First-principles data

amorphous In-Zn oxide (In:Zn = 1:3), Zn atom (bonded to 4 O; 2.76 Å from the defect) at an O vacancy holding one H (charge -1; as H on metal; the missing O was bonded to 2 In and 2 Zn; nearest metals Zn at 1.9 Å, In at 1.9 Å, Zn at 2.1 Å, In at 2.4 Å and Zn at 2.7 Å) | HSE06 on r²SCAN geometries (remark: such values missed their lab check; a learned potential made the glass; it may ionize in a larger cell; metals trap two of the electrons, and in HSE06 such forms are almost never as stable as charge +1) | ⁶⁷Zn quadrupolar coupling constant C_Q 7.3 MHz
amorphous Ga-Zn oxide (Ga:Zn = 1:5), Zn atom (bonded to 4 O at 1.91 to 2.08 Å) (the higher in coupling of 2 such), defect-free, quenched sample 4 | r²SCAN with semicore states (remark: such values missed their lab check; a learned potential made the glass) | ⁶⁷Zn quadrupolar coupling constant C_Q 30.6 MHz
amorphous oxide of In and Zn in the atomic ratio 1:5, Zn atom (bonded to 4 O; to 5 O without the defect; 2.95 Å from the defect) at interstitial H (charge -1; as H on metal; nearest metals Zn at 1.7 Å, In at 1.9 Å, In at 2.8 Å, Zn at 2.8 Å and Zn at 2.9 Å) | DFT (r2SCAN) (remark: such values missed their lab check; a learned potential made the glass; usually not the lowest form at this charge) | ⁶⁷Zn quadrupolar coupling constant C_Q 18.4 MHz | EFG asymmetry parameter η 0.44
amorphous In-Zn oxide (In:Zn = 1:2), Zn atom (bonded to 4 O; 2.38 Å from the defect) at interstitial H (charge +1; as a hydroxyl; nearest metals Zn at 2.3 Å, Zn at 2.4 Å, Zn at 2.6 Å, Zn at 2.6 Å and Zn at 2.6 Å) | DFT (r2SCAN) (remark: such values missed their lab check; a learned potential made the glass; the sign means little, as η is near 1) | ⁶⁷Zn quadrupolar coupling constant C_Q 15.2 MHz | EFG asymmetry parameter η 0.96